Compound, Case, Method, Remark, Result
Si(110) with H termination away from the reaction site, "reaction SiHCl3(g) → SiHCl2* + Cl* (dissociative adsorption) at two bonded surface atoms (bare Si and bare Si), 1.25 nm² cell", rev-vdW-DF2//r2SCAN+rVV10, not checked against measurements, adsorption energy before reaction (negative if bound) -0.38 eV; reaction energy (from the separated reactants to the product) -2.21 eV
"α-quartz SiO2(0001) with 9.7 OH per nm², all in geminal Si(OH)2 pairs", "etch step (*O)2SiF2 + HF(g) → (*O)SiF3 + *OH (HF breaking the Si-O back bond, with a neighbouring group of the surface as the proton's relay), 1.44 nm² cell", ωB97M-V//r2SCAN+rVV10 with a CCSD(T) cluster correction, not checked against measurements, adsorption energy before reaction (negative if bound) -0.45 eV; reaction energy (from the separated reactants to the product) 0.02 eV
β-Si3N4(0001) with 6.0 NH2 and 6.0 NH per nm², "reaction N-H* + SiH2(NEt2)2 → N-SiH(NEt2)2* + H2 (first ligand exchange), 1.50 nm² cell", RPBE//r2SCAN+rVV10, not checked against measurements, "adsorption energy before reaction (negative if bound) 0.56 eV; reaction energy (from the separated reactants to the separated products) 0.47 eV; reaction energy (from the separated reactants to the separated products, at the best site found) 0.29 eV; reaction energy (from the separated reactants to the adsorbed products, before desorption) 0.52 eV; desorption energy of the gaseous product -0.05 eV"
"Si0.5Ge0.5(100)-(2×1), with one Cl on each dimer atom", "etch step (*Ge)(*Si)(*SiCl)GeCl + HCl(g) → (*Si)(*SiCl)GeCl2 + *GeH (HCl breaking the Ge-Ge back bond), at the Ge that starts bonded to Cl at 2.16, Si at 2.40, Si at 2.47 and Ge at 2.44 Å, whose 2.44 Å bond breaks, 1.22 nm² cell", HSE06-D3(BJ)//r2SCAN+rVV10, not checked against measurements; one random arrangement of the alloy, adsorption energy before reaction (negative if bound) -0.17 eV; reaction energy (from the separated reactants to the product) 0.64 eV
"fluorinated monoclinic HfO2(-111), with 18.3 F per nm²", "ligand transfer F* + SiCl2(CH3)2 → Cl* + SiFCl(CH3)2, which hands Cl to a top Hf atom (originally bonded to 5 F and 3 O), 1.31 nm² cell", RPBE//r2SCAN+rVV10, "not checked against measurements; the starting site has a lower form; the surface is metastable, as it has a lower form", "adsorption energy before reaction (negative if bound) 0.33 eV; reaction energy (from the separated reactants to the adsorbed products, before desorption) 2.23 eV"
(2×1)-reconstructed Ge(100) carrying one Cl on every dimer atom, "etch step (*Ge)2(*GeCl)GeCl + Cl2(g) → (*Ge)2GeCl2 + *GeCl2 (Cl2 breaking the Ge-Ge dimer bond), 1.28 nm² cell", rev-vdW-DF2//r2SCAN+rVV10, not checked against measurements, adsorption energy before reaction (negative if bound) -0.16 eV; reaction energy (from the separated reactants to the product) -1.52 eV
bare anatase TiO2(101), "etch step CCl4(g) → CCl3 (near the surface, with no covalent bond to it) + Cl (on 1 Ti), where the CCl3 is held as a cation (CCl4 breaking its C-Cl bond), 1.16 nm² cell", r2SCAN+rVV10, not checked against measurements, adsorption energy before reaction (negative if bound) -0.60 eV; reaction energy (from the separated reactants to the product) 0.47 eV